Calculated properties

rev-vdW-DF2 run on TiHfPt₂Se₈ [P2/m] (remark: doubtful: the cell and its end members may not have kept one structure) finished: energy of mixing from TiPt3Se8 and TiHf3Se8 in the P2/m structure = 55.42 meV/atom